Ir2Si [Fm-3m]
functional: hybrid DFT (HSE06)
density of states within about 0.2 eV of the Fermi energy: 0.607 states/eV per atom
⟨vF⟩: 8.170 10⁵ m/s
Hill-averaged shear modulus GH: 44.22 GPa
aggregate Young's modulus Y (VRH): 126.1 GPa
c11: 522.7 GPa
c12: 162.5 GPa

Ce2 O2 Te1 [P-3m1, no. 164]
functional: PBEsol+SOC
density of states within about 0.2 eV of the Fermi energy: 2.294 states/eV per atom
highest spin magnetic moment among all atomic sites: 0.807 Bohr magnetons
largest orbital moment magnitude on any atom: 0.653 Bohr magnetons

Ca2 Pd1 [I4/mmm, no. 139]
functional: hybrid DFT (HSE06)
remark: doubtful
density of states within about 0.2 eV of the Fermi energy: 0.439 states/eV per atom

Cu4 Pd1 [I4/m, no. 87]
functional: hybrid DFT (HSE06)
density of states within about 0.2 eV of the Fermi energy: 0.245 states/eV per atom

L12 PdCu3, at p = 1.5 GPa
functional: DFT (LDA)
density of states within about 0.2 eV of the Fermi energy: 0.371 states/eV per atom
⟨vF⟩: 7.062 10⁵ m/s

WPd3 [I4/mmm], at 2.5 GPa
functional: LDA (VWN)
density of states within about 0.2 eV of the Fermi energy: 0.662 states/eV per atom
⟨vF⟩: 3.915 10⁵ m/s

Mo5 Ta1 [Cmmm, no. 65]
functional: MS1
density of states within about 0.2 eV of the Fermi energy: 0.488 states/eV per atom

HfSe [P-6m2]
functional: LAK
density of states within about 0.2 eV of the Fermi energy: 0.066 states/eV per atom

Ba1 Cu2 Ga1 S4 [I-42m, no. 121]
functional: HSE12+SOC
density of states within about 0.2 eV of the Fermi energy: 0.366 states/eV per atom

Ag1 Al3 Ti1 [P3m1, no. 156], same cell size and shape as TiCuAl3
functional: optB88-vdW
density of states within about 0.2 eV of the Fermi energy: 0.585 states/eV per atom

L12 TiIr3
functional: BEEF-vdW
density of states within about 0.2 eV of the Fermi energy: 0.739 states/eV per atom
⟨vF⟩: 4.530 10⁵ m/s

O2 Os1 [P42/mnm, no. 136]
functional: optB86b-vdW
density of states within about 0.2 eV of the Fermi energy: 0.524 states/eV per atom

Pb5 Si3 [P-43m, no. 215]
functional: hybrid DFT (HSE06)
density of states within about 0.2 eV of the Fermi energy: 0.103 states/eV per atom

Ru2Pt3Ag [P4/mmm]
functional: DFT (r2SCAN)
density of states within about 0.2 eV of the Fermi energy: 1.239 states/eV per atom

Ni1 Si1 Zr1 [C2/m, no. 12]
functional: r2SCAN+rVV10
density of states within about 0.2 eV of the Fermi energy: 0.690 states/eV per atom

Nb7W [I4/mmm]
functional: OFR2
density of states within about 0.2 eV of the Fermi energy: 1.276 states/eV per atom

Ag3 Au1 [I4/mmm, no. 139], (001) in-plane biaxial strain of -2%
functional: r2SCAN+D3(BJ)-ATM
density of states within about 0.2 eV of the Fermi energy: 0.245 states/eV per atom
⟨vF⟩: 13.63 10⁵ m/s
strain energy: 4.907 meV per atom
mean in-plane stress σ∥ (positive = tensile): -2.276 GPa

Se4 V1 Zr1 [C2/m, no. 12]
functional: optB86b-vdW
density of states within about 0.2 eV of the Fermi energy: 0.600 states/eV per atom
electron spin polarization in an energy window around EF: 77.89 %
highest spin magnetic moment among all atomic sites: 1.181 Bohr magnetons

Ag1 Si1 Y1 [P63mc, no. 186]
functional: DFT (LDA)
density of states within about 0.2 eV of the Fermi energy: 0.181 states/eV per atom

Ti2VSi3 [Amm2], at 4 GPa
functional: HISS
density of states within about 0.2 eV of the Fermi energy: 0.278 states/eV per atom

Hf1 Y3 Zn4 [P4/mmm, no. 123], same cell size and shape as Sc3HfZn4
functional: DFT (r2SCAN)
density of states within about 0.2 eV of the Fermi energy: 0.848 states/eV per atom

Au2 Ga1 Mn1 [Fm-3m, no. 225], same cell size and shape as MnCu2Ga
functional: WC
density of states within about 0.2 eV of the Fermi energy: 0.343 states/eV per atom
⟨vF⟩: 8.016 10⁵ m/s
electron spin polarization in an energy window around EF: -12.53 %
highest spin magnetic moment among all atomic sites: 3.216 Bohr magnetons

Ba2Ta2Se2OF2 [I4/mmm], on the lattice of Ba2V2Se2OF2
functional: DFT (r2SCAN)
density of states within about 0.2 eV of the Fermi energy: 0.345 states/eV per atom

Mo1 Si2 Zr3 [Fmm2, no. 42]
functional: DFT (r2SCAN)
density of states within about 0.2 eV of the Fermi energy: 0.600 states/eV per atom
direction-averaged Drude plasma frequency: 3.516 eV
direction-averaged ρλ: 15.67 10⁻¹⁶ Ω m²